Simulation summary

Crystal	Space group	Method	ΔE_mix vs. P3̄m1 Pd₂In₃ and P3̄m1 Pd₂Ga₃ [meV per atom]
monoclinic Pd₂InGa₂	No. 8	SevenNet-l3i5 (machine-learned potential)	12.87
Pd2In2Ga	Cm	SevenNet-l3i5 (machine-learned potential)	27.57